Simulation summary

| crystal | space group | system | method | remark | result |
|---|---|---|---|---|---|
| gamma-P3N5 | Imm2 | - | AM05 | doubtful | directional harmonic mean hole mass ⟨1/mh*⟩⁻¹ 0.998 m₀ |
| ordered Hf0.75Zr0.125Ti0.125O2 | No. 38 | - | DFT-r2SCAN | doubtful | directional harmonic mean hole mass ⟨1/mh*⟩⁻¹ 1.668 m₀ |
| orthorhombic GeS | No. 62 | 2D form, 1 layer | DFT (LDA) | - | directional harmonic mean hole mass ⟨1/mh*⟩⁻¹ 0.313 m₀ |
| InAlO3 | R3c | - | DFT-PBEsol | doubtful | directional harmonic mean hole mass ⟨1/mh*⟩⁻¹ 2.712 m₀ |
| WSSe | P-3m1 | sheet, 4 layers | WC | - | directional harmonic mean hole mass ⟨1/mh*⟩⁻¹ 0.642 m₀ |
| ordered K0.25Rb0.75H | No. 221 | - | DFT-PBEsol | - | directional harmonic mean hole mass ⟨1/mh*⟩⁻¹ 0.786 m₀; Voigt–Reuss–Hill shear modulus 9.52 GPa; polycrystalline Young's modulus (Hill) 22.97 GPa; Γ-point frequency of the computational cell's topmost phonon branch 604.9 cm⁻¹; mixing energy relative to RbH and KH in the Fm-3m structure 5.693 meV/atom; ν (Hill average) 0.206 |
| ordered HfNiSi0.25Ge0.75 | No. 215 | - | DFT-PBE | - | directional harmonic mean hole mass ⟨1/mh*⟩⁻¹ 0.535 m₀; Γ-point frequency of the computational cell's topmost phonon branch 306.8 cm⁻¹; mixing energy relative to HfNiSi and HfNiGe in the F-43m structure 0.109 meV/atom |
| CdSO4 | Cmcm | - | DFT (LDA) | - | directional harmonic mean hole mass ⟨1/mh*⟩⁻¹ 3.256 m₀ |
| Ga2AlPAs2 | No. 119 | - | PW91 | - | directional harmonic mean hole mass ⟨1/mh*⟩⁻¹ 0.178 m₀ |
| K4SnI6 | No. 55 | - | DFT-PBEsol | - | directional harmonic mean hole mass ⟨1/mh*⟩⁻¹ 1.951 m₀ |
| Bi4SeS3I4 | No. 6 | - | DFT (LDA) | - | directional harmonic mean hole mass ⟨1/mh*⟩⁻¹ 0.518 m₀; Voigt–Reuss–Hill shear modulus 11.90 GPa; polycrystalline Young's modulus (Hill) 31.06 GPa; Γ-point frequency of the computational cell's topmost phonon branch 283.6 cm⁻¹; ν (Hill average) 0.305; longitudinal acoustic velocity (polycrystalline average) 2.444 km s⁻¹ |
| ordered Al0.75Ga0.25Sb0.25As0.75 | No. 160 | - | DFT-PBEsol | - | directional harmonic mean hole mass ⟨1/mh*⟩⁻¹ 0.158 m₀; Voigt–Reuss–Hill shear modulus 36.78 GPa; polycrystalline Young's modulus (Hill) 93.05 GPa; Γ-point frequency of the computational cell's topmost phonon branch 368.2 cm⁻¹; mixing energy relative to Al4SbAs3 and Ga4SbAs3 in the P-43m structure 2.932 meV/atom; ν (Hill average) 0.265 |
| Al5InAs3P3 | P1 | - | DFT-PBE | - | directional harmonic mean hole mass ⟨1/mh*⟩⁻¹ 0.275 m₀ |
| Ti2N2S | No. 36 | - | DFT-PBE | doubtful | directional harmonic mean hole mass ⟨1/mh*⟩⁻¹ 1.421 m₀ |
| GeLu2TiO6 | R3 | - | RPBE | - | directional harmonic mean hole mass ⟨1/mh*⟩⁻¹ 1.392 m₀ |
| WMoSSe3 | Cm | - | GLLB-SC | - | directional harmonic mean hole mass ⟨1/mh*⟩⁻¹ 0.957 m₀ |